Simulation summary

## Li2SiTeO6 in P-31c
r2SCAN+rVV10 results
mean atomic volume: 10.1 Å^3/atom

## TlInO2Cl2 in Pmm2
r2SCAN+rVV10 results
mass density: 5.81 g/cm³
E_hull (compound itself excluded from the hull): 35 meV per atom
cohesive energy: 3.52 eV atom⁻¹

## CaZrGeO5 in P-1
DFT-PBE results
mass density: 4.30 g/cm³
E_hull (compound itself excluded from the hull): 4 meV per atom
cohesive energy: 6.15 eV atom⁻¹

## Hf5Sn2S12 in P-3m1, treated as non-magnetic
DFT-PBE results
calculated direct gap E_g^dir: 1.58 eV

## Y3ScO6 in P21/m
DFT-r2SCAN results
mean atomic volume: 14.2 Å^3/atom

## Sm2Pd2Cd in P4/mbm
DFT-r2SCAN results
remark: 4f levels left out
calculated band gap E_g: 0.00 eV

## LaZnPO in P4/nmm
r2SCAN+rVV10 results
K_0: 83 GPa

## Ag3CrO4Cl in P4/nmm
DFT-HSE06 results
calculated direct gap E_g^dir: 2.48 eV